r2SCANh run on MoYO3 in Pnma, #62 finished: calculated least direct gap = 2.53 eV, density = 6.38 g/cm³
HSE06 run on Zn2SnSiP4 in I-4 finished: calculated least direct gap = 2.17 eV
HSE06 run on GaK3F6 in Fm-3m, #225 finished: calculated least direct gap = 8.30 eV
r2SCAN run on Nb2Sr2O7 in Cmcm, #63 finished: calculated least direct gap = 2.85 eV; vs measured: Nb2Sr2O7 (layered perovskite, Cmc21): band gap = 3.9 eV
HSE06 run on Li3K3P2 in P3m1, #156 finished: calculated least direct gap = 0.39 eV
HSE06 run on MgSr2BaSi2O8 in P-3m1, #164 finished: calculated least direct gap = 6.83 eV, calculated band gap with spin-orbit coupling = 6.66 eV
HSE06 run on half-Heusler RuVSb in F-43m, #216 finished: calculated least direct gap = 1.74 eV, calculated band gap with spin-orbit coupling = 1.05 eV
HSE06 run on CaBaTe4 in P4/nbm, #125 finished: calculated least direct gap = 1.58 eV
HSE06 run on Y2O3 in R-3c, #167 finished: calculated least direct gap = 6.16 eV; vs measured: Y2O3 (Ia-3): band gap = 5.6 eV (approximate value)